Within ωB97M-V//ωB97X-D3(BJ), the gas-phase dissociation CpH⁺ → Cp + H⁺ (parent molecule: cyclopentadiene) (remark: not checked against measurements) is found to have a 0 K dissociation energy of 8.60 eV.